Calculated properties

DFT-PBE gives AuInSn3 (Cc) (+1% biaxial strain in the (100) plane) (remark: doubtful) a strain energy per atom of 0.593 meV atom⁻¹.
rev-vdW-DF2 predicts that MgSn2GeO4 (Cm) (at 1 GPa) has a calculated band gap of 1.2 eV.